| Crystal | Space group | Method | Remark | Formation energy from the elements [eV/atom] | measured |
|---|---|---|---|---|---|
| CuSbTe | Pnma, no. 62 | DFT (LDA) | doubtful: it includes the strain energy of another functional's geometry | 0.01 | - |
| PtFe₅V₂ | C222, no. 21 | SCAN+rVV10 | doubtful: it includes the strain energy of another functional's geometry | -0.21 | - |
| La₈P₄Se₃ | C2/m, no. 12 | DFT-r2SCAN | - | -1.91 | - |
| CoRu₄Hf₅ | P4/mmm, no. 123 | DFT-r2SCAN | - | -0.74 | - |
| Co₂AsTe₂ | P6₃/mmc, no. 194 | DFT (LDA) | doubtful: it includes the strain energy of another functional's geometry | -0.19 | - |
| PtZr₂GeSi | C2/m, no. 12 | PET-OMat-S (machine-learned potential) | - | -0.99 | - |
| ordered PbS₀.₆Te₀.₄ | R3̄m, no. 166 | DFT-r2SCAN | - | -0.60 | - |
| InRuZrSc | P4mm, no. 99 | DFT-r2SCAN | - | -0.61 | - |
| CoNiAs | Pnma | DFT-r2SCAN | - | -0.14 | - |
| Al₅In₂P₃Sb₄ | R3m, no. 160 | DFT (LDA) | - | -0.23 | - |
| MgIrGe | P4/nmm | DFT-r2SCAN | - | -0.47 | - |
| PdPtTe₂Se₂ | P2₁/c, no. 14 | PET-MAD-S 1.6 (machine-learned potential) | - | -0.24 | - |
| YPdAs | Pnma | MS0 | - | -1.30 | - |
| Hg₂ZnCd₃O₆ | C2/m, no. 12 | TM | doubtful: it includes the strain energy of another functional's geometry | -0.88 | - |
| Sn₂Ag₂Si₃GeTe₈ | C2/m, no. 12 | DFT-r2SCAN | - | 0.02 | - |
| C₇NH₃S | P1, no. 1 | vdW-DF3-opt2 | - | 0.05 | - |
| GaIn₆P₃As₄ | R3m, no. 160 | PBEsol+D3(BJ) | doubtful: it includes the strain energy of another functional's geometry | -0.14 | - |
| Bi₃Ba | Pm3̄m, no. 221 | vdW-DF3-opt2 | doubtful: it includes the strain energy of another functional's geometry | -0.52 | - |
| digallium tritelluride | Cc, no. 9 | OFR2 | doubtful: it includes the strain energy of another functional's geometry | -0.34 | Ga2Te3 (α, F-43m): formation enthalpy -239 kJ/mol |
| kotulskite (palladium monotelluride) | - | DFT-r2SCAN | - | -0.36 | formation enthalpy -37.7 kJ/mol, or -0.195 eV/atom (kotulskite, 298.15 K) |
| Zn₃RhCa₂ | P6₃/mmc, no. 194 | DFT (LDA) | doubtful: it includes the strain energy of another functional's geometry | -0.42 | - |
| Al₅Cu₂NiCoRu | Amm2, no. 38 | SevenNet-l3i5 (machine-learned potential) | - | -0.53 | - |
| WZn₂MgN₄ | I4̄2m, no. 121 | DFT-PBEsol | - | -0.53 | - |
| TaZr₃Si₂ | Fmm2, no. 42 | PET-MAD-S 1.6 (machine-learned potential) | - | -0.77 | - |